{"formula": "Zr₂CN", "sg": "R3̄m, rhombohedral", "case": "(0001) in-plane biaxial strain of +3%", "xc": "WC", "N(E) within ~0.2 eV of EF [states/eV per atom]": 0.269, "average electron speed at the Fermi level [10⁵ m/s]": 7.698}